Simulation summary

compound, space group, case, method, remark, result
CuGaLaNi(11-20) surface, R3m, slab thickness = 8.4 Å, r²SCAN, -, D(E) averaged from about 0.2 eV below to about 0.2 eV above EF 0.738 states/eV per atom
AlC2Mn4Sn(11-20) surface, P-6m2, slab thickness = 7.3 Å, GGA-PBEsol, not the ground state, D(E) averaged from about 0.2 eV below to about 0.2 eV above EF 0.692 states/eV per atom; spin polarization near the Fermi level -22.09 %; highest spin moment of any atom 2.310 μ_B
Rh2O3(II)-type Fe2O3, Pbcn, "(100) surface, 3.4 Å film", GGA-PBEsol, -, D(E) averaged from about 0.2 eV below to about 0.2 eV above EF 0.664 states/eV per atom; spin polarization near the Fermi level -63.31 %; highest spin moment of any atom 2.459 μ_B
Na2TiNi2S4, C2/m, "(010) surface, 7.0 Å film", optB88-vdW, -, D(E) averaged from about 0.2 eV below to about 0.2 eV above EF 0.870 states/eV per atom
Mo2Zn, -, "(10-10)-cut slab, thickness ≈ 12 Å, indexed as {211} in the underlying cubic cell, Nb substituted for the outermost Mo", MGGAC, -, D(E) averaged from about 0.2 eV below to about 0.2 eV above EF 0.557 states/eV per atom; spin polarization near the Fermi level 23.28 %; highest spin moment of any atom 0.264 μ_B
CuMo2Ru(110) surface, P4mm, slab thickness = 9.0 Å, r²SCAN, -, D(E) averaged from about 0.2 eV below to about 0.2 eV above EF 0.914 states/eV per atom
AuCuPd2Sn4, -, "(10-10)-cut slab, about 11 Å thick, with antimony in place of the outermost tin", r²SCAN, -, D(E) averaged from about 0.2 eV below to about 0.2 eV above EF 0.472 states/eV per atom
CuNbPtRh(100) surface, I-4m2, slab thickness = 7.8 Å, HSE, -, D(E) averaged from about 0.2 eV below to about 0.2 eV above EF 0.705 states/eV per atom